Calculated properties

Sc6O [P-31m], -1.5% uniaxial strain along [0001]
functional: GGA-PBEsol
density of states within about 0.2 eV of the Fermi energy: 1.434 states/eV per atom
elastic strain energy: 1.609 meV per atom
uniaxial stress σ (positive in tension): -1.797 GPa

B6SbP5 [P31m]
functional: r²SCAN+D3(BJ)
remark: doubtful
static k value: 9.5

Zr$_{4}$Sc [I4/m]
functional: r²SCAN
E$_{f}$: 0.04 eV/atom

AuAsO$_{4}$ [C2/c]
functional: PET-OMAD-S (machine-learned potential)
remark: doubtful: it relaxed to a cell whose proportions differ from the given one's by over 8%
bulk modulus B: 26 GPa

NbIr2Cu [P4/mmm]
functional: PBEsol+DMFT
maximum long-time d-shell magnetic moment in the paramagnetic phase: 0.029 μ_B
maximum equal-time d-shell moment: 1.686 μ_B
quasi-particle mass in units of the bare band mass: 1.037

Sr2Ru4Ge2AsP [Amm2]
functional: r²SCAN
density of states within about 0.4 eV of the Fermi energy: 0.442 states/eV per atom
maximum zone-centre vibrational frequency of the computational cell: 381.9 cm^-1
enthalpy of mixing ΔH$_{mix}$ from the I4mm end members SrRu$_{2}$GeP and SrRu$_{2}$GeAs: -1.430 meV per atom

MgCd2Sn2Te5 [I-4m2]
functional: PET-MAD-S 1.6 (machine-learned potential)
E$_{f}$: -0.42 eV/atom

Mg$_{2}$Cs$_{2}$PAs [P4mm]
functional: GGA-PBEsol
elastic stiffness c33: 23.82 GPa
elastic stiffness c44: 14.03 GPa
VRH Poisson's ratio: 0.186
isotropic aggregate V$_{P}$: 3.370 km s⁻¹
aggregate shear-wave velocity V$_{S}$: 2.094 km s⁻¹
Θ$_{D}$ (elastic): 223.7 K

W$_{3}$V [P4/mmm]
functional: WC
density of states within about 0.2 eV of the Fermi energy: 0.389 states/eV per atom
average Fermi velocity: 7.131 10⁵ m/s

GaAl$_{3}$InCuO$_{8}$ [R3m], -1.5% biaxial strain in the (0001) plane
functional: HSE
lattice parameter a: 5.724 Å
c: 14.69 Å
ρ$_{calc}$: 5.462 g/cm^3
average nearest-neighbour interatomic distance: 1.920 Å
distance from oxygen to the closest atom in its first coordination shell: 1.877 Å
maximum first-shell bond length around oxygen: 2.035 Å

GaCuMg$_{4}$ [I422]
functional: vdW-DF3-opt1
average volume per atom: 18.6 Å3/atom

Ga4Te3Se [P3m1], +1.5% shear strain between [0001] and [11-20]
functional: HSE06+D3
remark: without LO-TO splitting
ω$_{max}$(Γ): 294 cm^-1

AuRbS [Cmcm]
functional: PET-OMAD-S (machine-learned potential)
remark: without LO-TO splitting
ω$_{max}$(Γ): 327 cm^-1

Ru$_{3}$Ti [Pm$\bar{3}$m]
functional: MS-PBEl
E$_{f}$: -0.20 eV/atom

HfTa2Ru3 [P4/mmm]
functional: MACE-MPA-0 (machine-learned potential)
E$_{f}$: -0.47 eV/atom

CdZnSSe [Pmm2], +1.2% biaxial strain in the (001) plane
functional: MACE-MPA-0 (machine-learned potential)
elastic strain energy: 1.122 meV per atom
avg. in-plane stress (+ = tension): 0.596 GPa